DFT results

According to PBEsol, interfacial C at coincident Rh(111)/TiN(001) (one solute atom per 1.00 nm², matched at 16:11 surface cells, rotated by 4.3°, TiN strained by 2.4% and -0.8%) (remark: not checked against measurements; an idealized interface, with no sites tried inside the TiN) has a min E_seg vs. interstitial solute in bulk Rh (E_seg < 0: segregation favored) of -0.69 eV. At the RPBE level, H at the coincidence-site interface formed by joining Rh(111) to Ti(0001) (one solute atom per 1.00 nm², matched at 16:13 surface cells, rotated by 13.9°, Ti strained by 1.6% and 1.6%) (remark: not checked against measurements; an idealized interface, with no sites tried inside the Ti) shows a min E_seg vs. interstitial solute in bulk Rh (E_seg < 0: segregation favored) of -0.88 eV.